First-principles data

Task: estimate the HSE03 result for Na2LiSbO4 (P-6m2) (+1% biaxial strain in the (0001) plane).
Answer: computed Eg 0.00 eV

Q: What does HSE give for Sn₂S₂SeTe (P3m1, no. 156)?
A: The computed Eg is 0.00 eV.

Measurements on unstrained BaTiO3 (Pm-3m) find a band gap of 3.41 eV (thermal gap from high-temperature equilibrium conductivity (above 600 C), conductivity minimum vs PO2).
Task: estimate the GW (G₀W₀@PBE) result for cubic BTO (+2% uniaxial strain along [001], other dimensions held).
Answer: computed Eg 3.01 eV

Q: What does HSE06@PBE give for YGaIn₂N₄ (Pm, no. 6)?
A: The computed Eg is 1.65 eV.